r2SCAN meta-GGA gives H_i near the o-Hf0.5Zr0.5O2(100)/a-SiO2 interface (1.8 Å into the amorphous SiO2 from interface 1, bonded to 1 O at charge +1, bonded to 1 Si at charge -1) (remark: one site in one model; one charge is only metastable; the H stays a proton, with its electrons on the stack's own atoms; its depth differs with its charge; the same calculation in HSE06 missed its lab check) a transition level above valence band of orthorhombic Hf0.5Zr0.5O2 (+1/0) of 4.67 eV.
r2SCAN meta-GGA predicts that an O-vacancy defect near the Hf0.5Zr0.5O2(100) (orthorhombic)/Al2O3 (amorphous) interface (3.3 Å into the orthorhombic Hf0.5Zr0.5O2 from interface 1, at a site bonded to 1 Hf + 2 Zr) (remark: one site in one model; the same calculation in HSE06 missed its lab check) has a transition level above valence band of orthorhombic Hf0.5Zr0.5O2 (+2/+1) of 2.98 eV, a transition level above valence band of orthorhombic Hf0.5Zr0.5O2 (+1/0) of 3.51 eV and a transition level above valence band of orthorhombic Hf0.5Zr0.5O2 (0/-2) of 4.40 eV.